DFT results

When grain-boundary Al in fcc Cu, S11 (332)[1$\bar{1}$0] symmetric tilt boundary (substitutional at the most compressed Cu site, one solute per 1.20 nm²) is calculated with DFT-r2SCAN (remark: this method missed its lab check), the solute segregation energy, referenced to a substitutional site in bulk Cu (negative values favour segregation) is 0.04 eV.
When Si segregant at the N-terminated Cu(111)/WC-type TaN(0001) coincidence interface (solute on the most compressed Cu site, one per 0.66 nm², 4:3 cell match, 30° rotation, TaN strain -0.6% and -0.6%) is calculated with DFT-r2SCAN (remark: not checked against measurements; an idealized interface, with no sites tried inside the TaN), the solute segregation energy, referenced to a substitutional site in bulk Cu (negative values favour segregation) is -0.50 eV.